Computed values

trigonal Ni3PdPt4Bi8 (space group P-3m1, #164) by PBEsol => V/N 21.2 Å^3/atom
orthorhombic LaTaN2O (space group Fmmm, #69), +1.5% biaxial strain in the (001) plane by mBJ => calculated E_g 1.28 eV; vs experiment: unstrained LaTaN2O (perovskite): optical gap = 2.0 eV (powder, from absorption onset wavelength, diffuse reflectance)
Sc3Hf2TaCo6 (space group Cmmm) by HSE06 => formation enthalpy -0.51 eV atom⁻¹
monoclinic C14H8S2 (space group P21/c, #14), on the lattice of C14H8Se2 by r2SCAN+D4 => harmonic mean of the directional hole effective masses 4.595 m_0